DFT results

When orthorhombic SnSiO₄ (space group No. 65) (in the unit cell of GeSiO₄) is calculated with LDA, the low-frequency dielectric constant is 10.0.
When rhombohedral AlP (space group No. 166) is calculated with PBE (remark: doubtful), the low-frequency dielectric constant is 12.7. Measurements on AlP (F-43m) find a static permittivity of 9.8 (300 K).
We ran PBEsol on triclinic LiGaMo₂O₈ (space group No. 2) (-1.2% equibiaxial strain in (010)) and found that its low-frequency dielectric constant is 10.8.
When orthorhombic Si₂N₂O (space group No. 44) is calculated with PBEsol, the low-frequency dielectric constant is 6.3. Measurements on Si2N2O (orthorhombic, Cmc21) find a static permittivity of 6.1 (ceramic, sintered with Li2O additive).
When K2TiF6 (space group P-3m1) (+1.5% shear strain between [11-20] and [1-100]) is calculated with PBEsol, the low-frequency dielectric constant is 9.9.
We ran PBE+D3(BJ) on rhombohedral PtSO (space group No. 160) (in the unit cell of NiSO) (remark: doubtful) and found that its low-frequency dielectric constant is 18.3.
When tetragonal MgZnO₂ (space group No. 123) (ε_[110] = -0.8%, uniaxial) is calculated with PBE, the low-frequency dielectric constant is 17.6.
We ran PBE+D3(BJ) on orthorhombic GaSBr (space group No. 59) (uniaxial ε_[010] = -3.6%, ε⊥ = 0) (remark: doubtful) and found that its low-frequency dielectric constant is 18.1.
We ran PBE+D3(BJ) on monoclinic SnPtS₄ (space group No. 12) and found that its low-frequency dielectric constant is 15.4.
When 4H-SiC (-3% equibiaxial strain in (0001)) is calculated with PBEsol, the low-frequency dielectric constant is 10.4. As measured, unstrained SiC (4H, P63mc) has a static permittivity of 9.7 (300 K).
When ZrO2 (space group P42/nmc) (-0.75% uniaxial strain along [110]) is calculated with PBEsol, the low-frequency dielectric constant is 47.0. In experiments on unstrained ZrO2 (tetragonal, P42/nmc), the static permittivity is 26 (ceramic, 298 K, at 100 kHz).
When rutile TiO₂ (-1.2% equibiaxial strain in (100)) is calculated with PBEsol, the low-frequency dielectric constant is 247.1. Experiment gives unstrained TiO2 (rutile, P42/mnm) a static permittivity of 100 (ceramic).